formula, space group, functional, result, expt.
CdMgZn4O6, R3, PBEsol, volumetric mass density 5.471 g/cm³; mean nearest-neighbour distance 1.986 Å; a-axis lattice constant 5.725 Å; unit cell dimension c 15.86 Å; mean interatomic distance between zinc and its 4 nearest neighbouring atoms 1.987 Å; mean interatomic distance between magnesium and its 4 nearest neighbouring atoms 1.962 Å, -
NbMoB4, "Immm, orthorhombic", PBEsol, volumetric mass density 7.245 g/cm³; mean nearest-neighbour distance 1.982 Å; a-axis lattice constant 3.072 Å; b-axis lattice constant 5.323 Å; unit cell dimension c 6.507 Å; mean interatomic distance between niobium and its 12 nearest neighbouring atoms 2.406 Å, -
Au3Mg2Zn, P-3m1, PBEsol, volumetric mass density 11.80 g/cm³; mean nearest-neighbour distance 2.756 Å; a-axis lattice constant 4.535 Å; unit cell dimension c 5.568 Å; mean interatomic distance between zinc and its 8 nearest neighbouring atoms 2.775 Å; mean interatomic distance between magnesium and its 8 nearest neighbouring atoms 2.781 Å, -
ordered Zn0.25Hg0.75Te, "P-43m, cubic", PBEsol, volumetric mass density 7.421 g/cm³; mean nearest-neighbour distance 2.715 Å; a-axis lattice constant 6.411 Å; mean interatomic distance between mercury and its 4 nearest neighbouring atoms 2.819 Å; mean interatomic distance between zinc and its 4 nearest neighbouring atoms 2.653 Å, -
Sr2TiSnO6, "Fm-3m, cubic", PBE, volumetric mass density 5.566 g/cm³; mean nearest-neighbour distance 2.151 Å; a-axis lattice constant 8.054 Å; mean interatomic distance between strontium and its 3 nearest neighbouring atoms 2.848 Å, -
Au2AgSn3, P-6m2, r2SCAN, volumetric mass density 10.32 g/cm³; mean nearest-neighbour distance 2.825 Å; a-axis lattice constant 4.362 Å; unit cell dimension c 16.76 Å; mean interatomic distance between silver and its 8 nearest neighbouring atoms 2.865 Å, -
cubic BaSnO3, Pm-3m, LDA, volumetric mass density 7.327 g/cm³; mean nearest-neighbour distance 2.220 Å; mean interatomic distance between tin and its 6 nearest neighbouring atoms 2.050 Å, "density 7.24 g/cm³ (cubic, 298 K)"
ordered AlGaP0.5Sb0.5Bi, "C2, monoclinic", PBEsol, volumetric mass density 5.716 g/cm³; mean nearest-neighbour distance 2.513 Å; a-axis lattice constant 13.56 Å; b-axis lattice constant 6.051 Å; unit cell dimension c 6.046 Å; lattice angle β of the conventional cell 116.5 °, -
K2Na2Pb2P3N, Fmm2, PBE, volumetric mass density 3.631 g/cm³; mean nearest-neighbour distance 2.627 Å; a-axis lattice constant 8.705 Å; b-axis lattice constant 9.104 Å; unit cell dimension c 14.90 Å; mean interatomic distance between nitrogen and its 4 nearest neighbouring atoms 2.399 Å, -
Bi4TeS3Se2, P2/m, PBE+D3(BJ), volumetric mass density 7.290 g/cm³; mean nearest-neighbour distance 2.825 Å; a-axis lattice constant 7.083 Å; b-axis lattice constant 4.116 Å; unit cell dimension c 9.754 Å; lattice angle β of the conventional cell 102.7 °, -
ordered Hf0.75Ti0.25O2, "Immm, orthorhombic", PBEsol, volumetric mass density 8.314 g/cm³; mean nearest-neighbour distance 2.008 Å; a-axis lattice constant 6.276 Å; b-axis lattice constant 6.727 Å; unit cell dimension c 6.730 Å; mean interatomic distance between titanium and its 6 nearest neighbouring atoms 1.983 Å, -
RbCd2Hg2As3, "P-4m2, tetragonal", PBE, volumetric mass density 7.120 g/cm³; mean nearest-neighbour distance 2.885 Å; a-axis lattice constant 5.160 Å; unit cell dimension c 8.202 Å; mean interatomic distance between mercury and its 5 nearest neighbouring atoms 2.967 Å; mean interatomic distance between cadmium and its 5 nearest neighbouring atoms 2.960 Å, -
Cu3Zn2Pd, "P-3m1, trigonal", PBEsol, volumetric mass density 9.387 g/cm³; mean nearest-neighbour distance 2.471 Å; a-axis lattice constant 4.129 Å; unit cell dimension c 5.125 Å; mean interatomic distance between zinc and its 8 nearest neighbouring atoms 2.527 Å; mean interatomic distance between palladium and its 8 nearest neighbouring atoms 2.600 Å, -
KNa3Te2O6, P-3, r2SCAN, volumetric mass density 3.900 g/cm³; mean nearest-neighbour distance 2.088 Å; a-axis lattice constant 5.929 Å; unit cell dimension c 6.423 Å; mean interatomic distance between potassium and its 6 nearest neighbouring atoms 2.625 Å; mean interatomic distance between sodium and its 6 nearest neighbouring atoms 2.626 Å, -
ordered In0.25Ga0.5Al0.25As, "Cm, monoclinic", PBE, volumetric mass density 4.818 g/cm³; mean nearest-neighbour distance 2.499 Å; a-axis lattice constant 13.72 Å; b-axis lattice constant 4.137 Å; unit cell dimension c 7.163 Å; lattice angle β of the conventional cell 100.0 °, -
ordered Mg0.5Cd0.5S0.5Te0.25Se0.25, "Pm, monoclinic", PBEsol, volumetric mass density 4.216 g/cm³; mean nearest-neighbour distance 2.530 Å; a-axis lattice constant 6.899 Å; b-axis lattice constant 4.248 Å; unit cell dimension c 14.63 Å; lattice angle β of the conventional cell 90.07 °, -